crystal; space group; functional; theoretical band gap [eV]
ordered Mg0.5Cd0.5Se; P-4m2; hybrid DFT (HSE06); 2.4